Calculated properties

r2SCAN+rVV10 run on monoclinic P21/c Hf0.5Zr0.5O2 co-doped with Sr (3.12%) and Ta (6.25%) on the cation sublattice, σ = 0, single SQS configuration, Zr15Hf14Ta2SrO64 finished: mean Born effective charge of Ta = 6.22 e, mean Born effective charge of Hf = 5.20 e, mean Born effective charge of Zr = 5.27 e, mean Born effective charge of Sr = 2.61 e, mean Born effective charge of O = -2.61 e